Relaxed structures from a DFT study of interstitial Cl near the interface of HfO2/SiO2 on Si(001) (model 2)

They can include metastable forms and reference structures, such as a clean host or a free molecule. Learned potentials proposed many of the starting structures, and made any amorphous part.

A periodic cell (ClH4Hf33O130Si122, charge -1), relaxed in r2SCAN:
290
Lattice="10.8885 0 0 0 10.8885 0 -0.2638 -0.329 39.0348" pbc="T T T"
Si 3.997 3.044 0.056
O 2.762 8.029 0.244
O 7.924 7.992 0.188
O 2.456 2.686 0.392
Si 9.057 9.129 0.55
Si 1.738 6.796 0.637
Si 7.402 1.574 0.654
Si 8.976 3.42 0.729
Si 6.813 6.886 0.689
Si 3.846 9.163 0.729
Si 1.489 1.415 0.754
Si 10.812 7.96 1.71
Si 5.461 2.47 1.763
Si 8.013 5.236 1.887
Si 10.757 2.558 2.01
Si 2.815 5.215 2.002
Si 2.654 10.719 2.005
Si 5.35 8.031 2.108
Si 8.148 10.724 2.051
Si 9.451 6.635 3.188
Si 1.191 9.345 3.244
Si 4.062 1.22 3.267
Si 6.612 3.943 3.255
Si 1.268 4.015 3.281
Si 9.495 1.175 3.414
Si 3.943 6.663 3.403
Si 6.696 9.444 3.39
Si 2.644 2.601 4.596
Si 8.034 2.587 4.627
Si 10.766 5.311 4.644
Si 8.103 8.008 4.617
Si 5.322 5.293 4.696
Si 2.585 8.062 4.672
Si 10.83 10.697 4.723
Si 5.328 10.78 4.731
Si 1.322 1.219 6.003
Si 6.714 1.245 6.046
Si 3.974 3.926 6.041
Si 9.401 3.949 6.004
Si 1.244 6.668 6.013
Si 6.728 6.652 6.002
Si 9.435 9.349 6.046
Si 3.942 9.405 6.053
Si 10.802 2.574 7.333
Si 5.359 2.594 7.409
Si 2.609 5.31 7.377
Si 8.064 5.303 7.388
Si 5.338 8.012 7.355
Si 10.798 8.002 7.406
Si 8.066 10.742 7.381
Si 2.624 10.768 7.426
Si 9.442 1.227 8.721
Si 1.252 3.94 8.726
Si 6.697 9.364 8.727
Si 4.002 1.228 8.754
Si 6.715 3.966 8.776
Si 3.977 6.667 8.752
Si 9.424 6.651 8.753
Si 1.256 9.382 8.764
Si 2.642 2.601 10.079
Si 8.123 2.614 10.11
Si 5.337 5.318 10.131
Si 10.77 5.283 10.101
Si 2.627 8.036 10.137
Si 8.062 8.013 10.104
Si 5.349 10.728 10.086
Si 10.745 10.72 10.098
Si 1.254 1.215 11.362
Si 6.751 1.201 11.384
Si 3.997 3.932 11.483
Si 1.218 6.65 11.451
Si 6.718 6.669 11.494
Si 4.008 9.404 11.502
Si 9.387 9.365 11.504
Si 9.461 3.968 11.553
Si 2.576 -0.086 12.763
Si 0.009 2.547 12.807
Si 5.429 2.526 12.758
Si 2.59 5.304 12.792
Si 8.025 10.77 12.837
Si 8.038 5.321 12.923
Si 10.731 7.973 12.858
Si 5.411 8.065 12.868
Si 9.482 1.211 14.118
Si 3.958 1.283 14.098
Si 3.995 6.656 14.096
Si 1.25 9.389 14.1
Si 6.712 3.841 14.241
Si 1.356 3.881 14.234
Si 6.656 9.512 14.324
Si 9.335 6.718 14.362
Si 4.946 4.927 15.324
Si 3.376 3.147 15.434
Si 10.524 4.955 15.387
Si 2.802 8.2 15.368
Si 10.64 10.567 15.444
Si 8.363 2.686 15.54
Si 4.867 10.572 15.547
Si 8.273 8.491 15.696
O 9.409 3.883 15.923
O 3.86 9.328 15.923
O 9.518 9.503 16.035
H 0.401 0.315 16.626
H 5.246 5.274 16.745
O 0.425 5.362 16.738
O 2.093 7.486 16.654
O 8.036 1.912 16.947
O 5.05 0.425 17.006
O 3.785 2.741 17.012
O 7.557 8.341 17.191
Si 1.182 6.503 17.528
Si 4.641 1.711 17.917
O 0.021 7.395 18.213
Si 7.597 1.48 18.444
O 7.563 10.73 18.527
O 6.076 2.089 18.623
O 2.119 5.663 18.562
Si 7.577 9.117 18.618
O 3.889 7.464 19.111
O 3.585 1.514 19.168
O 8.889 8.623 19.446
O 4.18 9.988 19.436
O 6.334 8.542 19.526
O 8.642 2.052 19.556
Si 10.347 7.925 19.614
Si 3.065 6.212 19.731
Si 4.763 8.565 19.906
Si 3.637 0.356 20.261
O 4.169 5.186 20.275
O 0.575 8.8 20.323
O 10.473 3.82 20.588
O 9.971 6.611 20.563
Si 9.647 2.414 20.809
O 6.78 5.813 20.781
O 2.023 6.596 20.945
O 2.227 -0.099 20.973
O 10.728 1.164 20.997
Si 5.414 5.132 21.305
O 4.577 0.714 21.515
O 4.27 8.393 21.464
O 5.567 3.582 21.695
Hf 8.265 6.731 21.693
O 6.989 10.493 21.724
Hf 0.252 5.27 21.832
Hf 1.954 8.539 21.753
Si 1.009 0.569 21.934
O 8.783 2.463 22.194
O 9.126 8.661 22.236
Si 5.705 0.248 22.529
O 6.841 7.988 22.657
Si 7.728 9.386 22.669
O 0.672 10.048 22.717
O 9.196 5.473 22.814
O 5.084 5.784 22.815
O 1.652 1.621 22.931
O 0.575 7.391 23
O 0.002 3.757 23.091
O 2.053 5.052 23.144
O 6.108 1.517 23.468
Hf 5.412 3.536 23.633
Hf 4.933 7.74 23.638
O 2.931 8.229 23.56
O 5.415 10.016 23.703
Hf 9.125 3.349 23.932
Hf 1.633 3.225 24.138
Hf 10.369 8.896 24.063
O 8.18 10.1 24.052
O 3.69 2.792 24.317
O 7.208 4.008 24.282
Hf 1.964 6.591 24.49
O 8.954 7.757 25.009
Hf 6.709 0.381 25.23
O -0.111 2.433 25.221
O 3.829 6.55 25.182
O 8.28 1.874 25.275
O 6.16 7.514 25.3
O 0.66 5.247 25.367
O 0.1 10.284 25.44
O 0.663 7.854 25.643
O 5.22 4.344 25.867
O 9.108 4.5 25.926
Hf 9.977 6.359 26.139
O 5.845 1.931 26.152
O 2.067 3.364 26.156
Hf 9.821 0.851 26.295
Hf 3.922 2.679 26.431
Hf 7.182 3.594 26.399
O 5.734 10.015 26.448
Hf 7.485 8.552 26.495
O 8.233 10.478 26.541
Hf 5.172 6.261 26.758
Hf 0.243 3.725 27.038
O 3.311 0.883 27.186
Hf 1.237 9.47 27.178
O 3.108 8.719 27.284
O 6.861 5.229 27.527
O 8.952 7.539 27.509
O 9.738 2.346 27.689
O 0.06 0.068 27.898
O -0.145 5.571 27.879
O 6.231 7.753 27.872
Hf 4.526 10.062 28.143
O 3.82 6.102 28.229
O 7.254 2.787 28.299
O 3.863 3.374 28.335
O 1.126 2.698 28.527
O 0.755 8.068 28.506
O 6.466 10.062 29.094
Hf 2.836 1.712 29.153
Hf 2.73 7.606 29.238
O 2.364 10.23 29.173
Hf 9.928 7.131 29.314
O 4.649 0.827 29.362
Hf 10.487 1.381 29.457
Hf 7.175 4.479 29.524
O 8.615 0.714 29.602
Hf 6.622 1.255 29.557
O 8.884 5.434 29.742
O 4.419 8.562 29.666
Hf 6.369 8.07 29.937
Hf 4.109 4.651 30
O 5.904 5.976 29.984
O 8.512 8.373 30.109
O 5.678 3.152 30.258
O 1.433 1.234 30.52
O 2.695 5.949 30.492
O 2.912 3.158 30.82
O 10.492 10.419 30.79
O -0.154 6.443 31.007
O 1.867 8.205 31.041
O 10.469 2.833 31.051
Hf 1.627 10.175 31.187
Hf 8.513 10.289 31.244
O 7.858 3.798 31.366
O 7.049 1.092 31.491
Hf 9.707 4.714 31.571
O 6.747 9.219 31.666
Hf 1.37 2.695 32.038
O 3.393 10.4 32.018
O 4.939 4.683 32.128
Hf 1.569 6.521 32.243
Hf 6.166 2.847 32.324
O 0.821 4.576 32.467
O 5.444 7.371 32.496
O 1.128 0.701 32.915
O 4.755 1.562 32.895
Si 4.777 5.983 33.116
Si 6.191 8.698 33.108
O 8.84 10.331 33.212
Si 4.205 0.104 33.274
O 9.013 5.386 33.267
O 3.221 6.268 33.321
O 0.606 7.606 33.574
O 5.271 9.854 33.751
O 7.421 8.387 34.119
O 6.585 3.337 34.172
Si 1.681 0.899 34.432
O 1.598 2.6 34.366
O 5.656 5.78 34.442
O 3.165 0.314 34.53
Si 8.547 9.509 34.585
Si 9.263 5.146 34.837
O 10.213 3.816 34.965
Si 0.059 7.648 35.084
Si 6.418 4.562 35.197
O 9.929 8.905 35.189
Si 0.817 3.564 35.523
O 10.053 6.368 35.497
O 0.785 0.371 35.644
O 1.642 4.905 35.748
O 7.901 4.986 35.676
O 7.879 10.329 35.821
O 1.34 7.549 36.094
O 5.499 4.303 36.488
O 0.725 2.647 36.843
Si 1.937 6.175 36.755
O 3.56 6.226 36.876
O 9.514 1.04 37.013
Si 0.224 1.105 36.995
Si 8.367 -0.078 37.293
Cl 4.168 1.385 37.533
Si 4.664 5.22 37.529
O 7.168 0.622 38.13
O 1.169 5.87 38.151
O 9.03 9.595 38.157
O 0.79 0.436 38.337
H 9.108 3.463 38.378
O 3.816 4.168 38.393
O 5.726 6.063 38.398
H 4.224 9.411 38.557

A periodic cell (ClH4Hf33O130Si122, charge +1), relaxed in HSE06:
290
Lattice="10.8885 0 0 0 10.8885 0 -0.2638 -0.329 39.0348" pbc="T T T"
Si 4.097 3.07 0.095
O 7.992 7.991 0.204
O 2.74 8.101 0.255
Si 9.068 9.17 0.539
O 2.571 2.789 0.576
Si 1.636 6.952 0.55
Si 7.449 1.579 0.666
Si 8.989 3.446 0.713
Si 6.853 6.912 0.66
Si 3.856 9.219 0.709
Si 1.572 1.488 0.772
Si 5.533 2.443 1.829
Si 10.792 8.034 1.774
Si 8.031 5.249 1.876
Si 10.747 2.539 1.98
Si 2.691 10.753 2.015
Si 5.387 8.073 2.057
Si 8.164 10.724 2.061
Si 2.475 5.5 2.188
Si 9.471 6.624 3.189
Si 4.126 1.188 3.294
Si 1.242 3.898 3.329
Si 6.688 3.934 3.274
Si 1.242 9.369 3.251
Si 9.532 1.149 3.417
Si 4.084 6.647 3.392
Si 6.734 9.428 3.397
Si 2.717 2.561 4.629
Si 8.085 2.562 4.637
Si 2.595 8.02 4.648
Si 8.137 7.99 4.626
Si 5.385 5.239 4.725
Si 10.793 5.325 4.662
Si -0.021 10.681 4.737
Si 5.382 10.753 4.752
Si 1.359 1.191 6.011
Si 9.451 3.913 6.008
Si 1.283 6.648 6.028
Si 6.771 6.636 6.009
Si 9.469 9.332 6.049
Si 3.999 9.353 6.032
Si 6.758 1.227 6.058
Si 4.008 3.91 6.067
Si -0.041 2.547 7.343
Si 5.4 2.568 7.418
Si 2.643 5.291 7.391
Si 8.108 5.28 7.382
Si 5.377 7.979 7.362
Si 10.827 7.988 7.412
Si 2.663 10.718 7.406
Si 8.104 10.72 7.386
Si 4.041 1.185 8.741
Si 9.479 1.201 8.721
Si 1.287 3.916 8.731
Si 6.735 9.341 8.724
Si 6.759 3.941 8.773
Si 4.013 6.644 8.756
Si 9.459 6.626 8.752
Si 1.294 9.357 8.763
Si 2.678 2.563 10.063
Si 8.163 2.588 10.106
Si 5.375 5.29 10.12
Si 10.801 5.256 10.098
Si 2.66 8.01 10.134
Si 8.092 7.986 10.098
Si 5.385 10.698 10.08
Si 10.778 10.693 10.091
Si 1.282 1.19 11.348
Si 6.786 1.175 11.369
Si 1.248 6.625 11.441
Si 4.033 3.9 11.464
Si 9.492 3.944 11.548
Si 6.744 6.643 11.485
Si 9.416 9.34 11.492
Si 4.04 9.377 11.492
Si 5.462 2.498 12.739
Si 2.603 10.775 12.739
Si 0.039 2.52 12.794
Si 2.62 5.272 12.768
Si 10.756 7.945 12.839
Si 8.053 10.745 12.822
Si 8.064 5.296 12.906
Si 5.435 8.036 12.858
Si 9.507 1.188 14.101
Si 3.986 1.254 14.063
Si 4.013 6.625 14.079
Si 1.276 9.363 14.069
Si 6.743 3.813 14.217
Si 1.388 3.854 14.211
Si 9.355 6.695 14.337
Si 6.679 9.486 14.301
Si 4.972 4.892 15.291
Si 3.402 3.115 15.401
Si 10.552 4.936 15.358
Si 2.812 8.17 15.352
Si 10.668 10.539 15.416
Si 8.391 2.664 15.528
Si 4.885 10.544 15.518
Si 8.293 8.467 15.679
O 9.433 3.868 15.87
O 3.886 9.294 15.861
O 9.55 9.466 15.972
H 0.432 0.282 16.593
O 2.076 7.484 16.623
H 5.278 5.244 16.705
O 0.463 5.352 16.686
O 8.061 1.899 16.922
O 5.054 0.403 16.959
O 3.798 2.705 16.963
O 7.571 8.332 17.154
Si 1.19 6.486 17.518
Si 4.649 1.682 17.889
O 0.012 7.345 18.201
Si 7.612 1.461 18.424
O 2.141 5.64 18.519
O 7.571 10.713 18.476
O 6.087 2.067 18.564
Si 7.575 9.103 18.595
O 3.592 1.487 19.124
O 3.897 7.429 19.063
O 8.888 8.606 19.405
O 4.145 9.962 19.381
O 8.646 2.028 19.532
O 6.315 8.545 19.476
Si 10.336 7.896 19.599
Si 3.072 6.188 19.706
Si 4.743 8.549 19.861
Si 3.622 0.329 20.224
O 4.174 5.166 20.249
O 0.565 8.775 20.289
O 10.458 3.801 20.565
O 9.945 6.6 20.557
Si 9.64 2.397 20.801
O 6.773 5.798 20.771
O 2.211 -0.11 20.935
O 2.016 6.571 20.899
O 10.722 1.152 20.991
Si 5.41 5.112 21.289
O 4.234 8.378 21.408
O 4.573 0.679 21.465
O 5.565 3.564 21.677
Hf 8.249 6.708 21.699
Hf 1.947 8.51 21.718
O 6.971 10.473 21.744
Hf 0.232 5.238 21.824
Si 1.005 0.547 21.915
O 8.764 2.444 22.171
O 9.081 8.658 22.254
Si 5.663 0.214 22.52
O 6.803 7.949 22.634
Si 7.669 9.351 22.692
O 0.672 10.019 22.687
O 9.19 5.443 22.799
O 5.067 5.753 22.798
O 1.651 1.584 22.923
O 0.563 7.362 22.971
O -0.017 3.714 23.066
O 2.015 5.024 23.127
O 6.039 1.483 23.467
O 2.909 8.18 23.516
Hf 5.395 3.536 23.613
Hf 4.909 7.723 23.628
O 5.349 9.969 23.665
Hf 9.102 3.323 23.916
Hf 10.374 8.858 24.03
Hf 1.603 3.19 24.123
O 8.057 10.019 24.112
O 3.67 2.821 24.319
O 7.187 3.981 24.275
Hf 1.95 6.562 24.469
O 8.949 7.719 24.968
Hf 6.663 0.395 25.236
O -0.144 2.412 25.205
O 3.806 6.553 25.184
O 8.253 1.856 25.262
O 6.132 7.513 25.281
O 0.64 5.226 25.361
O 0.045 10.245 25.427
O 0.646 7.826 25.608
O 5.212 4.378 25.86
O 9.084 4.48 25.906
O 5.816 1.968 26.142
O 2.03 3.331 26.144
Hf 9.962 6.338 26.119
Hf 9.792 0.832 26.287
Hf 3.914 2.756 26.416
Hf 7.164 3.601 26.399
Hf 7.508 8.561 26.416
O 5.694 10.044 26.45
O 8.199 10.491 26.553
Hf 5.16 6.297 26.762
Hf 0.205 3.705 27.018
O 3.077 8.802 27.232
Hf 1.177 9.417 27.163
O 3.335 0.987 27.271
O 6.828 5.228 27.539
O 8.963 7.559 27.47
O 9.717 2.321 27.679
O 6.282 7.773 27.824
O 0.053 0.057 27.885
O 10.674 5.537 27.864
Hf 4.472 10.137 28.133
O 7.214 2.8 28.315
O 3.86 3.514 28.327
O 3.82 6.212 28.262
O 1.092 2.724 28.532
O 0.732 7.993 28.474
O 6.449 10.13 29.089
Hf 2.882 1.908 29.172
O 2.3 10.027 29.21
Hf 9.909 7.103 29.289
Hf 2.707 7.73 29.279
O 4.587 0.844 29.443
Hf 10.496 1.379 29.443
Hf 7.147 4.493 29.528
Hf 6.582 1.279 29.589
O 4.453 8.617 29.634
O 8.596 0.772 29.663
O 8.854 5.432 29.767
Hf 6.403 8.14 29.848
Hf 4.118 4.799 30.012
O 5.918 6.039 29.999
O 8.539 8.427 30.065
O 5.629 3.211 30.281
O 1.491 1.255 30.489
O 2.704 6.055 30.537
O 2.875 3.293 30.809
O 10.485 10.487 30.811
O 10.475 2.851 31.035
O -0.189 6.422 31.011
O 1.782 8.227 31.102
Hf 1.616 10.195 31.184
Hf 8.508 10.306 31.239
O 7.821 3.801 31.386
O 6.978 1.111 31.525
Hf 9.671 4.708 31.587
O 6.772 9.149 31.683
Hf 1.362 2.732 32.011
O 3.354 10.375 32.08
O 4.938 4.765 32.169
Hf 6.116 2.887 32.333
Hf 1.523 6.523 32.252
O 0.767 4.577 32.502
O 5.329 7.437 32.702
O 1.126 0.766 32.923
O 4.638 1.641 32.853
Si 6.163 8.751 33.143
Si 4.701 6.01 33.209
O 8.843 10.348 33.22
Si 4.179 0.163 33.271
O 8.973 5.354 33.313
O 3.132 6.222 33.393
O 0.531 7.569 33.607
O 5.319 9.991 33.743
O 6.481 3.306 34.237
O 7.377 8.455 34.188
Si 1.679 0.948 34.429
O 1.578 2.64 34.4
O 3.161 0.372 34.563
O 5.53 5.74 34.566
Si 8.537 9.548 34.585
Si 9.197 5.141 34.879
O 10.163 3.823 35.055
Si -0.013 7.637 35.098
O 9.892 8.914 35.228
Si 6.339 4.526 35.254
Si 0.787 3.586 35.528
O 9.979 6.369 35.557
O 0.783 0.423 35.66
O 7.829 4.956 35.717
O 1.616 4.923 35.77
O 7.928 10.423 35.833
O 1.284 7.56 36.119
O 5.448 4.271 36.603
Si 1.894 6.192 36.734
O 0.753 2.701 36.884
Si 0.278 1.159 37.012
O 3.503 6.205 36.978
O 9.573 1.08 37.149
Si 8.407 -0.033 37.298
Cl 4.187 1.509 37.545
Si 4.659 5.254 37.6
O 7.192 0.637 38.16
O 1.114 5.91 38.157
O 9.056 9.628 38.173
O 0.934 0.534 38.349
H 9.131 3.487 38.37
O 5.749 6.158 38.375
H 4.229 9.452 38.531
O 3.918 4.298 38.706

A periodic cell (ClH4Hf33O130Si122, net moment 1 μB), relaxed in HSE06:
290
Lattice="10.8885 0 0 0 10.8885 0 -0.2638 -0.329 39.0348" pbc="T T T"
Si 4.074 3.036 0.081
O 7.966 7.992 0.209
O 2.744 8.074 0.261
O 2.543 2.73 0.508
Si 1.662 6.898 0.601
Si 9.063 9.154 0.565
Si 7.435 1.575 0.685
Si 8.985 3.43 0.744
Si 6.841 6.902 0.683
Si 3.85 9.19 0.736
Si 1.546 1.449 0.773
Si 5.511 2.443 1.817
Si 10.794 8.007 1.754
Si 8.026 5.244 1.895
Si 10.759 2.536 2.001
Si 2.675 10.732 2.028
Si 2.596 5.393 2.117
Si 5.373 8.047 2.09
Si 8.155 10.72 2.072
Si 9.47 6.625 3.201
Si 4.104 1.193 3.297
Si 1.242 3.938 3.329
Si 6.659 3.934 3.276
Si 1.223 9.348 3.263
Si 9.523 1.151 3.425
Si 4.028 6.661 3.421
Si 6.717 9.429 3.407
Si 2.687 2.573 4.62
Si 8.068 2.566 4.638
Si 8.126 7.992 4.629
Si 5.362 5.259 4.719
Si 10.781 5.305 4.667
Si 2.606 8.034 4.673
Si -0.032 10.68 4.741
Si 5.361 10.755 4.757
Si 1.345 1.2 6.014
Si 9.423 3.929 6.016
Si 6.753 6.64 6.012
Si 1.269 6.652 6.024
Si 6.742 1.231 6.057
Si 3.995 3.913 6.06
Si 9.455 9.335 6.054
Si 3.969 9.377 6.056
Si 10.827 2.557 7.339
Si 5.383 2.576 7.416
Si 2.628 5.296 7.387
Si 8.085 5.288 7.392
Si 5.36 7.991 7.362
Si 10.816 7.988 7.411
Si 2.646 10.741 7.425
Si 8.088 10.726 7.387
Si 9.465 1.208 8.722
Si 1.273 3.922 8.729
Si 6.72 9.346 8.726
Si 4.026 1.202 8.751
Si 6.739 3.947 8.778
Si 3.998 6.649 8.755
Si 9.445 6.633 8.754
Si 1.277 9.363 8.765
Si 2.663 2.577 10.07
Si 8.148 2.595 10.106
Si 5.357 5.297 10.124
Si 10.789 5.263 10.097
Si 2.647 8.017 10.134
Si 8.08 7.994 10.099
Si 5.371 10.706 10.081
Si 10.763 10.699 10.093
Si 1.27 1.197 11.35
Si 6.773 1.181 11.371
Si 1.235 6.631 11.441
Si 4.018 3.91 11.471
Si 9.481 3.95 11.547
Si 6.734 6.649 11.483
Si 9.403 9.348 11.495
Si 4.027 9.383 11.492
Si 2.592 -0.107 12.742
Si 5.45 2.505 12.74
Si 0.027 2.527 12.795
Si 2.606 5.281 12.774
Si 10.746 7.952 12.84
Si 8.041 10.752 12.824
Si 8.053 5.302 12.906
Si 5.425 8.043 12.855
Si 9.497 1.192 14.102
Si 3.976 1.259 14.067
Si 4.007 6.633 14.078
Si 1.266 9.368 14.073
Si 6.732 3.819 14.218
Si 1.376 3.86 14.215
Si 9.347 6.7 14.337
Si 6.67 9.49 14.301
Si 4.961 4.898 15.292
Si 2.809 8.178 15.349
Si 3.393 3.121 15.402
Si 10.54 4.941 15.361
Si 10.656 10.544 15.418
Si 8.382 2.67 15.525
Si 4.879 10.548 15.517
Si 8.286 8.471 15.674
O 9.423 3.873 15.883
O 3.875 9.304 15.875
O 9.538 9.474 15.985
H 0.417 0.286 16.599
O 2.083 7.482 16.627
H 5.264 5.247 16.709
O 0.441 5.358 16.699
O 8.056 1.905 16.927
O 5.057 0.405 16.965
O 3.796 2.712 16.97
O 7.57 8.332 17.161
Si 1.187 6.491 17.511
Si 4.649 1.685 17.884
O 0.021 7.365 18.201
Si 7.609 1.464 18.423
O 2.131 5.642 18.523
O 7.578 10.715 18.488
O 6.085 2.066 18.576
Si 7.576 9.105 18.593
O 3.592 1.487 19.126
O 3.905 7.42 19.066
O 8.88 8.597 19.42
O 4.132 9.954 19.381
O 8.645 2.031 19.537
O 6.316 8.552 19.483
Si 10.339 7.904 19.596
Si 3.07 6.186 19.702
Si 4.743 8.547 19.86
Si 3.625 0.329 20.22
O 4.165 5.159 20.255
O 0.561 8.784 20.299
O 10.464 3.797 20.57
O 9.957 6.601 20.551
Si 9.642 2.394 20.799
O 6.768 5.8 20.764
O 2.217 -0.108 20.942
O 2.018 6.577 20.901
O 10.725 1.149 20.99
Si 5.408 5.11 21.285
O 4.236 8.377 21.409
O 4.581 0.674 21.459
O 5.568 3.564 21.677
Hf 8.251 6.716 21.676
Hf 1.953 8.513 21.716
Hf 0.233 5.243 21.819
O 6.982 10.478 21.755
Si 1.008 0.549 21.916
O 8.773 2.44 22.175
O 9.086 8.661 22.264
Si 5.666 0.214 22.52
O 6.805 7.949 22.627
Si 7.671 9.349 22.699
O 0.677 10.023 22.694
O 9.184 5.452 22.781
O 5.069 5.751 22.797
O 1.647 1.593 22.922
O 0.569 7.362 22.971
O -0.018 3.731 23.076
O 2.022 5.026 23.125
O 6.037 1.484 23.47
O 2.911 8.184 23.516
Hf 5.396 3.543 23.613
Hf 4.912 7.727 23.625
O 5.345 9.968 23.661
Hf 9.104 3.324 23.917
Hf 10.384 8.854 24.033
Hf 1.605 3.197 24.125
O 8.045 10.006 24.128
O 3.672 2.826 24.319
O 7.19 3.982 24.272
Hf 1.957 6.563 24.467
O 8.959 7.716 24.968
Hf 6.666 0.4 25.239
O -0.14 2.413 25.206
O 3.813 6.557 25.18
O 8.258 1.858 25.263
O 6.139 7.52 25.275
O 0.651 5.228 25.363
O 0.046 10.245 25.431
O 0.656 7.826 25.607
O 5.217 4.382 25.857
O 9.09 4.485 25.902
O 5.82 1.972 26.144
O 2.034 3.331 26.145
Hf 9.972 6.34 26.123
Hf 9.798 0.835 26.293
Hf 3.918 2.759 26.419
Hf 7.168 3.606 26.397
Hf 7.518 8.566 26.41
O 5.696 10.048 26.446
O 8.202 10.498 26.56
Hf 5.169 6.303 26.761
Hf 0.214 3.706 27.023
O 3.086 8.805 27.227
Hf 1.188 9.423 27.169
O 3.34 0.991 27.27
O 6.837 5.233 27.532
O 8.974 7.566 27.467
O 9.727 2.325 27.683
O 6.294 7.778 27.819
O 0.063 0.063 27.887
O 10.683 5.537 27.865
Hf 4.479 10.139 28.133
O 7.226 2.803 28.307
O 3.866 3.518 28.325
O 3.83 6.217 28.255
O 1.103 2.728 28.536
O 0.74 7.995 28.472
O 6.454 10.133 29.079
Hf 2.892 1.911 29.178
O 2.307 10.028 29.205
Hf 9.915 7.112 29.294
Hf 2.715 7.732 29.279
O 4.599 0.849 29.438
Hf 10.507 1.381 29.452
Hf 7.158 4.496 29.524
Hf 6.597 1.28 29.583
O 4.462 8.619 29.629
O 8.607 0.773 29.659
O 8.862 5.442 29.763
Hf 6.414 8.145 29.849
Hf 4.128 4.8 30.015
O 5.929 6.043 29.989
O 8.548 8.433 30.065
O 5.642 3.21 30.269
O 1.504 1.255 30.492
O 2.713 6.056 30.529
O 2.889 3.292 30.811
O 10.495 10.493 30.814
O 10.488 2.845 31.043
O -0.174 6.427 31.005
O 1.796 8.23 31.099
Hf 1.626 10.199 31.194
Hf 8.516 10.319 31.257
O 7.837 3.797 31.369
O 6.996 1.11 31.519
Hf 9.687 4.71 31.582
O 6.782 9.163 31.673
Hf 1.376 2.73 32.024
O 4.952 4.767 32.148
O 3.373 10.38 32.067
Hf 6.129 2.89 32.327
Hf 1.536 6.528 32.258
O 0.785 4.581 32.49
O 5.343 7.444 32.663
O 4.657 1.639 32.843
O 1.142 0.759 32.921
Si 6.178 8.75 33.134
Si 4.726 6.017 33.19
O 8.841 10.352 33.231
Si 4.194 0.163 33.267
O 8.991 5.353 33.298
O 3.156 6.226 33.375
O 0.554 7.58 33.604
O 5.331 9.988 33.733
O 6.506 3.32 34.211
O 7.391 8.443 34.169
Si 1.689 0.943 34.435
O 1.589 2.636 34.392
O 5.578 5.758 34.526
O 3.175 0.37 34.55
Si 8.541 9.54 34.6
Si 9.222 5.138 34.868
O 10.185 3.82 35.03
Si 0.012 7.638 35.103
Si 6.364 4.538 35.238
O 9.907 8.911 35.217
Si 0.799 3.579 35.539
O 9.999 6.369 35.536
O 0.795 0.407 35.654
O 7.855 4.957 35.699
O 1.622 4.917 35.778
O 7.913 10.386 35.849
O 1.304 7.55 36.115
O 5.464 4.282 36.561
Si 1.908 6.185 36.761
O 0.748 2.675 36.875
Si 0.267 1.132 37.012
O 3.524 6.203 36.956
O 9.56 1.057 37.102
Si 8.397 -0.052 37.318
Cl 4.205 1.449 37.542
Si 4.665 5.235 37.588
O 7.194 0.637 38.168
O 1.128 5.903 38.166
O 9.05 9.616 38.188
O 0.892 0.489 38.346
H 9.117 3.466 38.395
O 5.749 6.116 38.393
O 3.9 4.234 38.606
H 4.225 9.436 38.563
